Calculated properties

Calculations on the (010) surface of YIr2B2 (space group Fddd) (6.9 Å film) with mTASK yield a WF of 4.18 eV.
With HISS, we obtain for a slab model of the (101) surface of VMo4Si3 (approximately 11 Å thick, indexed in the unit cell of the ordered structure) a WF of 4.30 eV.
Calculations on the TaNb3C2N2 (11-20) surface (space group P-6m2) (7.5 Å slab) with HSE06 yield a WF of 4.13 eV.
Calculations on the Y2ZrRh3 (10-10) surface (space group P-3m1) (12.2 Å slab) with HSE06 yield a WF of 2.85 eV.
With r²SCAN, we obtain for a (100) film of HfNbPd (about 8 Å thick (on the ordered crystal's own axes), with Ag for the outermost Pd) a WF of 3.59 eV.
Calculations on the Ca2YAu2AgIn3 (010) surface (space group Amm2) (20.3 Å slab) with r²SCAN yield a WF of 3.14 eV.
Calculations on the MnNiSn (11-20) surface (space group P6_3/mmc) (6.5 Å slab) with r²SCAN yield a WF of 4.57 eV.
Calculations on the AuIn8 (100) surface (space group I4/mmm) (9.8 Å slab) with HISS (remark: doubtful) yield a WF of 3.94 eV.
Calculations on the Ru3Co (10-10) surface (space group P6_3/mmc) (9.1 Å slab) with PBEsol+SOC yield a WF of 4.97 eV.
Calculations on the V4Ru4Ni5 (100) surface (space group I4/m) (9.2 Å slab) with HSE06 yield a WF of 4.25 eV.
Calculations on the (10-10) surface of SrNiSi2 (space group R-3m) (5.6 Å film) with r²SCAN yield a WF of 3.40 eV.
With r²SCAN, we obtain for the HfMoN (110) surface (space group P4/nmm) (9.0 Å slab) a WF of 3.65 eV.